Simulation summary

Q: What does r²SCAN+rVV10 give for the band of the C-H stretch of CH3 bonded to N (the 2nd highest in wavenumber of 3 such; 2 modes per cell) at the reacting site after the step N-H* + Hf(NEtMe)4 → N-Hf(NEtMe)3* + HNEtMe on AlN(10-10), with one NH2 on each top Al and one H on each top N (0.9 nm² cell) (remark: noisy force constants; the product may have lower forms)?
A: The intensity-weighted band center in the harmonic approximation is 2963 1/cm, the anharmonic frequency (Morse estimate) is 2833 1/cm and the vibrational wavenumber in the harmonic approximation with hydrogen exchanged for deuterium is 2183 1/cm.

Task: estimate the r²SCAN+rVV10 result for the band of the Si-H stretch of SiH bonded to Ge and two Si (one mode per cell) at the reacting site after the step GeH4(g) → GeH3* + H* (at the two atoms of one dimer (bare Si and bare Ge)) on otherwise H-covered Si(001)-2×1 (2.4 nm² cell) (remark: the product may have lower forms).
Answer: wave number (harmonic) 2158 1/cm, anharmonic frequency (Morse estimate) 2075 1/cm and vibrational wavenumber in the harmonic approximation with hydrogen exchanged for deuterium 1552 1/cm